Calculated properties

Hf4BN3 (Pm-3m) was studied in DFT (PBEsol), where its bulk modulus B equals 260 GPa.
Within SevenNet-l3i5 (machine-learned potential), Mg2Al (P21/m) is found to have a bulk modulus B of 40 GPa.
orthorhombic Mg₅Sc₃ (Cmmm) was studied in DFT (PBEsol), where its bulk modulus B equals 48 GPa.
rhombohedral TaNb₂W₄Ti (R-3m) was studied in DFT (PBEsol), where its bulk modulus B equals 240 GPa.
KLiTlP (R3m) was studied in PET-OMAD-S (machine-learned potential), where its bulk modulus B equals 23 GPa.
Within PET-MAD-S 1.6 (machine-learned potential), rhombohedral MgZnSeTe (R3m) is found to have a bulk modulus B of 43 GPa.
Within PET-OMat-S (machine-learned potential), tetragonal WNi₄ (I4/m) is found to have a bulk modulus B of 222 GPa.
monoclinic BaO₆Br₂ (C2/c) was studied in SevenNet-0 (machine-learned potential) (remark: doubtful: it relaxed to a cell whose proportions differ from the given one's by over 8%), where its bulk modulus B equals 25 GPa.